compound & symmetry & case & theory & mean radial shift ⟨Δr⟩ of the defect's first neighbours (negative if inward) [Å] & maximum atomic displacement in the host lattice [Å] \\
\hline
NiPS3 & C2/m & neutral P vacancy, 30-atom supercell & PBE+D3(BJ) & -0.408 & 1.050 \\
Ti2Ge2SeS & P4mm & neutral Ge on the Ti site (next to 4 Ge, 1 S and 4 Se), 24-atom supercell & LDA & 0.053 & 0.132 \\